DFT results

We ran r2SCAN meta-GGA on F interstitial at the Σ5 (210)[001] symmetric tilt grain boundary in CsCl-type RuAl (A = 1.19 nm² per solute) (remark: not checked against measurements) and found that its segregation energy from an interstitial site in bulk RuAl (negative if bound) (most stable site) is -1.75 eV.
When H migration by the interstitial mechanism in Ni3Al [Pm-3m] is calculated with PBEsol on rescaled r2SCAN geometries (remark: not checked against measurements; run without spin, though r2SCAN would give the crystal moments), the migration barrier for diffusion in three dimensions (without zero-point energy) is 1.19 eV and the migration barrier for diffusion in three dimensions (with zero-point energy from r2SCAN) is 1.24 eV.
We ran LAK on r2SCAN geometries on an O atom (of a hydroxyl; neighbours In at 2.18 Å (which has 5 O), In at 2.26 Å (4 O); H at 0.975 Å; 0.98 Å from the defect) at interstitial H (charge -1; as a hydroxyl; nearest metals Ga at 2.4 Å, In at 2.5 Å, Zn at 2.6 Å, In at 2.6 Å and Ga at 3.5 Å) in a-InGaZnO₄ model prepared by cooling at 3 K/ps (remark: such values missed their lab check; a learned potential made the glass; metals trap two of the electrons, and in HSE06 such forms are almost never as stable as charge +1; includes a lasting rearrangement of the glass) and found that its quadrupole coupling C_Q of ¹⁷O is -6.04 MHz and its field-gradient asymmetry η is 0.66.
When the gas-phase reaction e + NbOCl → NbO + Cl⁺ + 2e is calculated with B2GP-PLYP-D3(BJ)//ωB97X-D3(BJ) (remark: not checked against measurements), the thermochemical threshold energy at 0 K is 17.39 eV.
When V_{O}-V_{O} in zircon-type hafnium silicate (charge -3, spin 1/2, about C1 symmetry, nucleus: Si with 4 O at 1.59 to 1.64 Å, 3.21 Å from the atom with the most spin) is calculated with DD-PBE0 on HSE06 geometries, the net spin on the atom (in its Voronoi cell) is 0.006 electrons.
When interstitial N in diamond cubic Si [Fd-3m] (neutral, 1 unpaired electron) is calculated with HSE06 (partly with r2SCAN force constants) + T-matrix and Boltzmann transport (remark: the same calculation in r2SCAN missed its lab check; leaves out scattering by the defect's spin or reorientation; from a small supercell, whose images affect the defect strongly), the threshold defect concentration (lowering the lattice thermal conductivity at 300 K by 10%) is 9.6e+18 cm⁻³ and the threshold defect concentration (lowering the lattice thermal conductivity at 300 K by 50%) is 2e+20 cm⁻³.
When the C-H pair (interstitial C and interstitial H) in CuAl2 [I4/mcm] (θ phase structure, 96-site supercell, 3.86 Å apart, sharing 1 host neighbour, C beside 5 Al, H beside 2 Al) is calculated with RPBE on rescaled r2SCAN geometries (remark: not checked against measurements), the binding energy (positive if they attract) is 0.049 eV.
When the gas-phase dissociative electron attachment e⁻ + Zn(OH)(iPr-amd) → Zn(OH) + iPr-amd⁻ (iPr-amd: N,N'-diisopropylacetamidinato) is calculated with B2GP-PLYP-D3(BJ)//ωB97X-D3(BJ) (remark: not checked against measurements), the thermochemical threshold energy at 0 K is 1.88 eV.
When gaseous HfH3 (name: hafnium trihydride) is calculated with CCSD(T)//ωB97X-D3(BJ) (remark: not checked against measurements; a ground state's spin is unsure; spin-contaminated), the adiabatic electron affinity is 0.63 eV and the anion vertical detachment energy is 0.59 eV.
We ran r2SCAN + spin-orbit coupling on CaZnSn [P6₃mc, no. 186] (cell and coordinates from the r²SCAN meta-GGA) and found that its product ρλ of resistivity and mean free path (constant mean free path, along a) is 87.4 ×10⁻¹⁶ Ω m², its product ρλ of resistivity and mean free path (constant mean free path, along c) is 165 ×10⁻¹⁶ Ω m² and its product ρλ of resistivity and mean free path (constant mean free path, from the conductivity's mean over directions) is 104 ×10⁻¹⁶ Ω m².
When V_O near an interface of HfO₂/SiO₂/Si(001) (2.2 Å into the amorphous SiO2 from interface 4, the lower (001) face of Si against SiO2, at a site bonded to 2 Si, Fermi level at the VBM of Si, against O2 molecules) is calculated with HISS (remark: one site in one model; a nearby site is lower; a lower state of another sort isn't counted; not checked against measurements), the formation energy (charge +2) is 6.25 eV.
When an O atom (bonded to 2 In and 2 Zn; 3.99 Å from the defect) at an O vacancy (charge 0; the missing O was bonded to 2 In and 1 Ga; nearest metals In at 1.7 Å, In at 1.9 Å, Ga at 2.3 Å, In at 3.3 Å and In at 3.7 Å) in amorphous multicomponent oxide with In, Ga and Zn cations in a mole ratio of 3:1:2 is calculated with LAK on r2SCAN geometries (remark: such values missed their lab check; a learned potential made the glass; it may ionize in a larger cell; the sign means little, as η is near 1), the quadrupole coupling C_Q of ¹⁷O is 1.89 MHz.
When the gas-phase dissociation ZrCpF⁻ → ZrF + Cp⁻ is calculated with ωB97M-V//ωB97X-D3(BJ) (remark: not checked against measurements; a ground state's spin is unsure), the dissociation energy at 0 K is 3.25 eV.
When Y on Ti's site in tetragonal BaTiO3 [P4mm] is calculated with r2SCAN meta-GGA (remark: the perfect host is probably unstable at 0 K), the unpaired electrons (charge 0) is 1 and the unpaired electrons (charge -1) is 0.0.
We ran transition-state theory on r2SCAN+rVV10 on tetrakis(dimethylamido)hafnium adsorbed on a full inhibitor layer of butanethiol (bound by BuSH → C4H9S* + ½ H2; 6.1 per nm²), less one molecule per cell, on Cu (111), bare (1.48 nm² slab cell, gas phase at 10 Pa) (remark: not checked against measurements; with estimated vibrations) and found that its log10 of the equilibrium fractional coverage by the intact molecule, ignoring reactions (250 °C) is -9.4.
We ran rev-vdW-DF2 on the reaction SiH3Cl* → SiH2Cl* + H* on Ni/Si-terminated NiSi(010) (axes b < a < c) (remark: this method missed its lab check) and found that its activation barrier from the adsorbed reactant is 0.11 eV and its energy of the transition state relative to the gas-phase reactant is -0.84 eV.
When gaseous (CH3)3CCO2 is calculated with ωB97M-V//ωB97X-D3(BJ) (remark: not checked against measurements), the adiabatic ionization energy (the cation is in loosely held pieces) is 5.56 eV.
We ran PBE0-D3(BJ)//ωB97X-D3(BJ) on gaseous HfCl(OMe) (name: chloro(methoxo)hafnium) (remark: not checked against measurements; the spin-orbit correction may lower a closed shell slightly too much) and found that its vertical ionization energy is 7.25 eV, its adiabatic ionization energy is 6.63 eV, its vertical electron affinity is 0.72 eV and its adiabatic electron affinity is 0.82 eV.
When the initial uptake of MoCl5 after the inhibitor (dimethylamino)dimethyl(octyl)silane (100 Pa; a full layer wherever it stays) on adsorbate-free W(110) against non-crystalline Si₃N₄ with 4.3 NH₂ and 4.3 NH per square nanometre (p_precursor = 10 Pa) is calculated with transition-state theory on r2SCAN+rVV10 (no better than guessing on published processes) (remark: this method missed its lab check on sticking probabilities; first steps on ideal surfaces, not a film's selectivity; one patch of a glass that a learned potential made; the slab has a lower form; this approach missed its lab check on selectivity; uptake on Si3N4 may be too high; uptake on W(110) may be too high), the log10 of the uptake rate on W(110) over that on Si3N4 (250 °C) is 0.0 and the log10 of the uptake rate on W(110) over that on Si3N4 (400 °C) is 0.1.
We ran scalar-relativistic r2SCAN on the krypton–tungsten neutral-atom pair in isolation (lowest state identified, spin-unrestricted SCF) and found that its expectation value of S² (1.4 Å apart) is 6.02, its expectation value of S² (1.5 Å apart) is 6.03, its expectation value of S² (1.6 Å apart) is 6.03, its expectation value of S² (1.8 Å apart) is 6.04, its expectation value of S² (2 Å apart) is 6.04 and its expectation value of S² (2.2 Å apart) is 12.01.
We ran ωB97M-V//ωB97X-D3(BJ) on gaseous B(OH)2 (name: dihydroxoboron) and found that its change in the cation's energy on relaxing from the neutral's geometry is -1.69 eV and its change in the anion's energy on relaxing from the neutral's geometry is -0.24 eV.
When a C atom (bonded to 3 H and C; 1.8 Å above the adsorbate-free surface's top heavy atom) of intact adsorbed GaEt3 on clean m-HfO₂(1̄11) (at a coverage of 0.76/nm²) is calculated with r2SCAN+rVV10, the shortest bond length C-H is 1.09 Å, the longest bond length C-H is 1.10 Å and the bond length C-C is 1.53 Å.
When 4.5×10²⁰ cm⁻³ Bi-doped SiC (polytype 3C, F-43m, C-site dopant fraction 0.926%) (neutral dopants in a periodic supercell, undoped r2SCAN lattice parameters, without SOC) is calculated with r2SCAN meta-GGA (remark: not checked against measurements), the dopant scattering potential for electrons (rms matrix element times cell volume, between states 1.44 Å⁻¹ apart and 0.00 eV from the band edge) is 190 eV Å³.
When the reaction Mo(C6H6)2 → C12H11Mo* + H* (by C-H scission) on Ru (0001), bare (supercell area of 1.01 nm²) is calculated with RPBE//r2SCAN+rVV10 (remark: not checked against measurements; a structure isn't fully relaxed), the reaction energy (from the separated reactants to the adsorbed products, with the surface annealed) is -0.57 eV.